Calculated properties

BaSr₂ZnSi₂O₈ (P3̄m1, No. 164), (112̄0) in-plane biaxial strain of -2.25%, no out-of-plane cell relaxation by r²SCAN => energy relative to the unstrained cell 12.74 meV/atom, mean in-plane stress, positive in tension -7.343 GPa
wurtz-stannite MgCu₂SiSe₄, uniaxially strained by +2.4% along [010] by LDA => energy relative to the unstrained cell 2.627 meV/atom, uniaxial stress, positive in tension 1.705 GPa